Computed values

monoclinic La2 O10 Se3 (C2/c, #15), temperature: 300 by HSE → lattice thermal conductivity along the c axis at 300 K (BTE, HSE06) 0.78 W m-1 K-1
stannite-type CuZn2GaS4, temperature: 300 by HSE → lattice thermal conductivity along the c axis at 300 K (BTE, HSE06) 15.42 W m-1 K-1
cristobalite-type BAsO4, temperature: 300 by HSE → lattice thermal conductivity along the c axis at 300 K (BTE, HSE06) 35.32 W m-1 K-1
rhombohedral Cu1 O3 Ta1 (R-3c, #167), temperature: 300 by HSE → lattice thermal conductivity along the c axis at 300 K (BTE, HSE06) 6.01 W m-1 K-1